First-principles data

- pair of neutral S and Ge atoms in vacuum, lowest electronic state found, relative to the separate atoms: scalar-relativistic PBE0 (remark: not checked against measurements) interaction energy at a separation of 0.2 Å 9643.6 eV, interaction energy at a separation of 0.25 Å 5990.2 eV, interaction energy at a separation of 0.3 Å 3867.4 eV, interaction energy at a separation of 0.35 Å 2611.9 eV, interaction energy at a separation of 0.4 Å 1842.6 eV, interaction energy at a separation of 0.45 Å 1349.8 eV
- a-InGaZnO4 model prepared by cooling at 270 K/ps, Ga atom (bonded to 4 O; 2.36 Å from the defect) at an O vacancy holding two H (charge +2; as one H on metal and a hydroxyl; the missing O was bonded to 1 In, 1 Ga and 2 Zn; nearest metals Ga at 1.8 Å, In at 2.1 Å, Zn at 2.4 Å, Zn at 2.5 Å and In at 3.5 Å): r²SCAN (remark: such values missed their lab check; a learned potential made the glass; the sign means little, as η is near 1) ⁷¹Ga C_Q -11.8 MHz, electric field gradient asymmetry parameter 0.97
- Mo in Im-3m, no. 229, Ag solute atom at the (110) surface, unreconstructed, with the step along [1-11], on the vicinal (5 4 -1) surface with terraces 11.5 Å wide, one Ag per 8.1 Å of step, with Ag in place of a top-layer Mo atom in the terrace's middle: GGA-PBEsol perpendicular distance d⊥ above the bulk-terminated terrace 0.25 Å, d_min(Ag-Mo) 2.82 Å
- m-HfO2, nitrogen dopant on an oxygen site (NO), charge 0, spin 1/2, on the O site with 3 Hf at a mean 2.08 Å, about C1 symmetry, nucleus: O with 3 Hf at 2.04 to 2.14 Å, 2.8 Å from the atom with the most spin: HSE06 (remark: this charge is never the stable one) PAW-sphere p spin population of the atom 0.025 electrons